orthorhombic O16ScSn7 [Immm, no. 71] | r²SCANh | crystal density: 6.50 g cm⁻³ | decomposition energy (negative if stable): 81 meV per atom
triclinic Ag8As7CuSe16 [P-1, no. 2] | r²SCANh | crystal density: 6.25 g cm⁻³ | decomposition energy (negative if stable): 80 meV per atom
rhombohedral RbS8Zr4 [R-3m, no. 166] | r2SCAN meta-GGA | crystal density: 3.05 g cm⁻³ | decomposition energy (negative if stable): -25 meV per atom | cohesive energy per atom: 5.47 eV/atom | DOS at the Fermi level: 0.38 per eV per atom
3R-CCl2Lu2 | r²SCAN+rVV10 | crystal density: 7.18 g cm⁻³ | decomposition energy (negative if stable): -51 meV per atom | cohesive energy per atom: 5.78 eV/atom
ZnTiN2 [R-3m] | r2SCAN meta-GGA | crystal density: 5.98 g cm⁻³ | decomposition energy (negative if stable): 112 meV per atom | cohesive energy per atom: 4.89 eV/atom
monoclinic Ca3MoO6 [P21/c, no. 14] | r2SCAN meta-GGA | crystal density: 4.06 g cm⁻³ | decomposition energy (negative if stable): 8 meV per atom | cohesive energy per atom: 5.82 eV/atom
monoclinic Cr3In2O8 [C2/m, no. 12] | r2SCAN meta-GGA | crystal density: 5.90 g cm⁻³ | decomposition energy (negative if stable): 21 meV per atom | cohesive energy per atom: 5.05 eV/atom
Cd3ClF5 [P2/m] | r²SCAN+rVV10 | crystal density: 5.93 g cm⁻³ | decomposition energy (negative if stable): 54 meV per atom | cohesive energy per atom: 3.37 eV/atom
double perovskite Ba2MgO6Os | r2SCAN meta-GGA | crystal density: 7.38 g cm⁻³ | decomposition energy (negative if stable): -47 meV per atom | cohesive energy per atom: 5.56 eV/atom | DOS at the Fermi level: 0.47 per eV per atom
BaMg3Pb9 [C2/m] | r2SCAN meta-GGA | crystal density: 8.76 g cm⁻³ | decomposition energy (negative if stable): 42 meV per atom | cohesive energy per atom: 2.68 eV/atom | DOS at the Fermi level: 0.36 per eV per atom
trigonal F6K2Nb [P-3m1, no. 164] | r²SCAN+rVV10 | crystal density: 3.57 g cm⁻³ | decomposition energy (negative if stable): 14 meV per atom | cohesive energy per atom: 4.84 eV/atom
orthorhombic Al5Cu7Zr [Imm2, no. 44] | r2SCAN meta-GGA | crystal density: 6.33 g cm⁻³ | decomposition energy (negative if stable): 9 meV per atom | cohesive energy per atom: 4.24 eV/atom | DOS at the Fermi level: 0.26 per eV per atom
Sr24Hf5WO36 [P-3] | r²SCAN0 | crystal density: 6.14 g cm⁻³ | decomposition energy (negative if stable): 80 meV per atom
Pr2GeP [P21/c] | HSE06 hybrid DFT | crystal density: 5.69 g cm⁻³ | decomposition energy (negative if stable): 108 meV per atom
orthorhombic BiGe4Te5 [Immm, no. 71] | r²SCAN+rVV10 | crystal density: 6.83 g cm⁻³ | decomposition energy (negative if stable): 122 meV per atom | cohesive energy per atom: 3.11 eV/atom | DOS at the Fermi level: 0.36 per eV per atom
cubic IrTcTi2 [Fm-3m, no. 225] | r²SCAN+rVV10 | crystal density: 10.99 g cm⁻³ | decomposition energy (negative if stable): -151 meV per atom | cohesive energy per atom: 6.95 eV/atom | DOS at the Fermi level: 0.21 per eV per atom